HISS predicts that a Si-for-O substitution (Si_O) in cubic ruthenia (Pa-3, No. 205) (with 6.25% silicon) has an electronic density of states near the Fermi level (within about 0.4 eV) of 0.217 states/eV per atom.
HSEsol gives the (001) surface of CoNi2Se4 (C2/m) (5.3 Å film) a computed band gap of 0.0 eV.
DFT-HSE06 predicts that Sb substituting for Si (6-fold site) in TiTaSi (P31m) (1 in 9) has a substitution energy E_sub of 2.2 eV.
DFT-PBEsol predicts that hexagonal YPdSn (P-62m, No. 189) has an electronic density of states near the Fermi level (within about 0.4 eV) of 0.389 states/eV per atom, a Voigt–Reuss–Hill shear modulus of 46.08 GPa, an E_Hill of 120.8 GPa, a c11 of 170.2 GPa, a c12 of 62.93 GPa and a c13 of 91.32 GPa.
DFT-r2SCAN predicts that a neutral missing Lu atom (v_Lu) in orthorhombic LuB2C (Pbam, No. 55) (supercell size: 32 atoms, reference: pure elements) has an energy of formation of 4.1 eV.
BEEF-vdW predicts that the (11-20) face of hexagonal TiNbMo2N4 (P-6m2, No. 187) (t_film = 7.1 Å) (remark: doubtful: it includes the strain energy of another functional's geometry) has an E_surf of 2.6 J m-2.
DFT (LDA) predicts that the (010) face of monoclinic K2HOBr (P21/m, No. 11) (t_film = 4.2 Å) has an E_vac − E_CBM of 1.9 eV.
HSE06+D3(BJ) predicts that monoclinic InSeS (Cm, No. 8) has an alloy formation enthalpy from the C2/m parent compounds InSe2 and InS2 of 14.92 meV per atom.
DFT-PBEsol gives a Si-for-As substitution (Si_As) (site 5 of 5) in orthorhombic In8PAs7 (Pmm2, No. 25) (1 out of 14) a substitution energy E_sub of 1.4 eV.
MACE-MPA-0 (machine-learned potential) gives a Ba-for-Cs substitution (Ba_Cs) in tetragonal caesium superoxide (1 out of 8) a substitution energy E_sub of -2.5 eV.
mBEEF predicts that Si substituting for As (site 2 of 2) in In6PAs2Sb3 (P3m1) (1 in 6) (remark: doubtful: it includes the strain energy of another functional's geometry) has a substitution energy E_sub of 1.6 eV.
r2SCAN+rVV10 predicts that a neutral S vacancy (site 4 of 8) in ZrWMo2S8 (P3m1) (36-atom cell, from the pure elements) has an energy of formation of 3.6 eV.
DFT (LDA) predicts that the (100) surface of Ga4P3Sb (I-42m) (14.0 Å film) has an E_vac − E_CBM of 4.7 eV.
SevenNet-0 (machine-learned potential) predicts that tetragonal Rh4PdAl5 (P4/mmm, No. 123) (remark: without LO-TO splitting) has an ω_max(Γ) of 360 cm⁻¹.
DFT-HSE06 gives tetragonal NaAgGa2Te4 (I-4, No. 82) (remark: doubtful: the cell and its end members may not have kept one structure) an alloy formation enthalpy from the I-42d parent compounds AgGaTe2 and NaGaTe2 of 19.93 meV per atom.
BEEF-vdW gives trigonal SrCaZn2Si2 (P-3m1, No. 164) (remark: doubtful: it includes the strain energy of another functional's geometry) an enthalpy of formation of -0.4 eV/atom.
GW (G0W0@r2SCAN) gives Hf substituting for Hg in Cu2HgSiS4 (Pmn21) (1 in 4) a computed largest gap near E_F of 1.032 eV and a computed gap between the highest occupied and lowest unoccupied levels of 1.032 eV.
DFT-r2SCAN gives orthorhombic Rb2As3 (Fmmm, No. 69) an a of 9.213 Å, a lattice constant b of 10.15 Å and a lattice parameter c of 15.32 Å.
DFT-PBEsol predicts that a Ta-for-vanadium substitution (Ta_V) in hexagonal WVS4 (P-6m2, No. 187) (1 out of 4) has an electronic density of states near the Fermi level (within about 0.4 eV) of 0.304 states/eV per atom, a spin polarization near the Fermi level of -15.31 %, a net spin magnetic moment per cell of 2.609 μB and a largest single-site spin moment (m_max) of 0.869 μB.
DFT (LDA) gives the (11-20) surface of Mg4Pd3Au (R-3m) (11.2 Å film) an electronic density of states near the Fermi level (within about 0.2 eV) of 0.347 states/eV per atom.
PBEsol+SOC gives a neutral missing Se atom (v_Se) in tetragonal NpOSe (P4/nmm, No. 129) (periodic cell with 24 atoms) a net spin magnetic moment per cell of 23.22 μB, a largest single-site spin moment (m_max) of 3.008 μB and a largest single-atom μ_orb (magnitude) of 2.798 μB.
HISS predicts that the (100) face of orthorhombic BaMg2O3 (Immm, No. 71) (t_film = 5.3 Å) has an E_vac − E_CBM of 1.6 eV.
SevenNet-l3i5 (machine-learned potential) predicts that monoclinic Sr2Pt2Sn (C2/c, No. 15) has a V/N of 26 A^3/atom.
DFT-HSE06 gives an O-for-S substitution (O_S) in tetragonal CaAg2GaS4 (I-42m, No. 121) (1 out of 16) a substitution energy E_sub of -0.9 eV.